First-principles data

Crystal, Symmetry, System, Method, Result
Pb2BiTe2Se2, No. 12, -, r2SCAN+rVV10, formation energy -0.38 eV/atom
MAX-phase Ti2GaN, -, -, DFT (r2SCAN), resistivity–mean free path product 15.3 10⁻¹⁶ Ω m²; resistivity times electron mean free path along the axis where the product is smallest 13.9 10⁻¹⁶ Ω m²; ρλ along the worst axis 16.1 10⁻¹⁶ Ω m²; current spin polarisation (positive for majority spin) 0.00 %
cesium strontium bromide, No. 62, -, "HSE06, with r2SCAN's spin-orbit correction", calculated bandgap of the photodiode absorber 5.65 eV
tungsten silicide (W2Si), No. 70, (010)-oriented surface, r2SCAN+rVV10, electron work function 4.33 eV
intermetallic Ta2Pd, No. 69, (001)-oriented surface, DFT (r2SCAN), electron work function 4.17 eV
calcium selenogallate, No. 70, -, r2SCANh, calculated band gap 3.05 eV
CdIn2GeN4, I-42m, start: r²SCAN, G0W0@r2SCAN, "minimum direct gap from r²SCAN-based G₀W₀ 1.04 eV; Eg,dir − Eg (G0W0 on r2SCAN) 0.00 eV"
RbOH·H2O, No. 36, -, hybrid DFT (HSE06), calculated minimum direct band gap 6.18 eV; calculated band gap including spin-orbit coupling 6.11 eV
bismuth sulfide, No. 166, -, HSE06+D3, highest Γ-point phonon frequency without LO–TO splitting (HSE06) 283 cm-1; relative contribution of the most intense peak to the total infrared intensity at the HSE06 level 87 %; band strength A of the most intense infrared absorption with the HSE06 hybrid functional 3863 km/mol per formula unit; volume-normalised total infrared band strength at the HSE06 level 35.86 km/mol per Å³; HSE06 frequency of the most intense IR mode 115 cm-1
scandium ruthenium silicide (Sc2RuSi2), No. 12, (20-1)-oriented surface, DFT (r2SCAN), electron work function 3.24 eV
strontium rhodium boride (Sr5Rh14B10), No. 69, (012)-oriented surface, DFT (r2SCAN), surface energy σ 1.68 J/m2
magnesium zinc platinum oxide (MgZnPtO4), No. 91, (112)-oriented surface, DFT (r2SCAN), surface energy σ 1.93 J/m2
calcium yttrium beryllium oxide (CaY2BeO5), No. 62, -, DFT (r2SCAN), calculated band gap 3.77 eV
MoTeSe, No. 164, -, r2SCAN+rVV10, G 22 GPa; elastic modulus (E) 56 GPa
Ca2Mn3O8, C2/m, -, HSE06 with independent particles, Abbe number from the HSE06 band structure 16.4; ε∞ (HSE06-IPA) 4.67; optical absorption coefficient at 193 nm (HSE06 bands) 87.93 per μm
BaSbO2Cl, Cmcm, "temperature: 300, mass of: Cl, mass: 127.0", "Boltzmann equation in r2SCAN, with Cl's mass set to 127", "r2SCAN Boltzmann-transport lattice thermal conductivity κ_lat at 300 K, averaged over x, y and z, with the mass of one element artificially changed 3.29 W/m-K; largest eigenvalue of κ_lat (r2SCAN, phonon BTE, T = 300 K, one element's mass altered) 6.11 W/m-K; lattice thermal conductivity along the least conductive direction at 300 K (BTE, r2SCAN, one element's atomic mass modified) 1.57 W/m-K; lattice thermal conductivity anisotropy κ_max/κ_min at 300 K with one element's mass changed (BTE, r2SCAN) 3.89; mean phonon thermal conductivity of the isotopically pure crystal at 300 K from the Boltzmann transport equation in r2SCAN, with the mass of one element altered 3.34 W/m-K; average phonon linewidth-to-frequency ratio at 300 K from the r2SCAN Boltzmann transport equation with the mass of one element modified 2.22 %"
lanthanum zirconium nitride (La5Zr3N8), No. 166, -, DFT (r2SCAN), density ρ 7.21 g cm⁻³; formation energy with respect to competing phases 55 meV atom⁻¹; cohesive energy (E_coh) 6.34 eV/atom; D(EF) 0.26 per eV per atom
intermetallic La3Cu2, No. 12, -, DFT (r2SCAN), G 11 GPa; elastic modulus (E) 31 GPa
calcium iridium oxide (Ca5Ir6O18), No. 204, -, DFT (r2SCAN), formation energy -1.55 eV/atom
potassium copper uranium sulfide (K2Cu3US5), No. 63, -, r2SCAN+rVV10, formation energy -1.15 eV/atom
tetragonal Sr8Fe8O23, -, -, r2SCAN+U, density ρ 5.47 g cm⁻³; formation energy with respect to competing phases 2 meV atom⁻¹; D(EF) 0.07 per eV per atom
Na3GeTe3, No. 14, -, r2SCANh, calculated band gap 2.22 eV
scandium indium telluride (Sc2InTe), No. 166, -, G0W0@r2SCAN, hot-electron lifetime at 2 eV (G0W0) 3.36 fs; hot-electron inelastic mean free path at 2 eV calculated with G0W0 0.8 nm; hot-electron inelastic mean free path at 5 eV calculated with G0W0 0.6 nm; τh at 2 eV (G₀W₀) 3.5 fs; hot-hole inelastic mean free path λh at 2 eV from one-shot GW 1.5 nm
yttrium(III) selenide, No. 70, -, r2SCAN+rVV10, formation energy -2.19 eV/atom
vanadium monoselenide, No. 194, -, "Meep, on r2SCAN with the gap of HSE06", wire-grid extinction ratio (ER) at λ = 365 nm 20.2 dB; wire-grid transmission for the passed polarisation at 365 nm 69 %
calcium gallium telluride (CaGa2Te4), No. 66, (011)-oriented surface, r2SCAN+rVV10, VBM depth below vacuum 5.75 eV
rubidium protactinium fluoride (Rb2PaF7), No. 15, -, G0W0 with the Bethe-Salpeter equation (from r2SCAN), calculated optical gap E_opt from G_0W_0 plus the Bethe-Salpeter equation 6.10 eV; G0W0-BSE energy of the first direct exciton 6.13 eV; calculated binding energy of the exciton associated with the optical gap 3.06 eV
titanium niobium carbide (TiNb2C2), No. 15, -, "r2SCAN, with independent particles", imaginary refractive index k of the film at 365 nm 2.22; real part of the film's complex refractive index at 365 nm 2.93
Fe5Ir, Cmmm, (010) surface, DFT (r2SCAN), electron work function 3.59 eV
intermetallic SrCa2Mg, No. 99, -, DFT (r2SCAN), density ρ 1.98 g cm⁻³; formation energy with respect to competing phases 32 meV atom⁻¹; cohesive energy (E_coh) 1.94 eV/atom; D(EF) 1.05 per eV per atom
Ti8C2N3, R-3m, -, DFT (r2SCAN), average volume per atom 11.8 A^3/atom
Ba5SiI4, I4/m, -, DFT (r2SCAN), G 11 GPa; elastic modulus (E) 30 GPa